the reaction Al(C2H5)3F* → Al(C2H5)3* + F* on Al-terminated D023-ZrAl3(110) by rev-vdW-DF2 (remark: further bonds break past the saddle) => transition-state Al–F bond length for the bond being broken 3.18 Å, ν‡ (magnitude of the imaginary frequency, fixed slab) 40 cm-1, net Bader charge of the adsorbate at the transition state -1.06 e, zero-point energy correction to the forward activation energy -0.03 eV
dissociation of adsorbed AlHF into adsorbed AlH and F on the Al/Ru-terminated RuAl(110) surface by rev-vdW-DF2 => transition-state Al–F bond length for the bond being broken 2.71 Å, ν‡ (magnitude of the imaginary frequency, fixed slab) 99 cm-1, net Bader charge of the adsorbate at the transition state -0.04 e, zero-point energy correction to the forward activation energy -0.04 eV
dissociation of adsorbed Al(C$_2$H$_5$)F into Al(C$_2$H$_5$)* and F* on Al-terminated NiAl(100) by rev-vdW-DF2 => transition-state Al–F bond length for the bond being broken 2.94 Å, ν‡ (magnitude of the imaginary frequency, fixed slab) 74 cm-1, zero-point energy correction to the forward activation energy -0.01 eV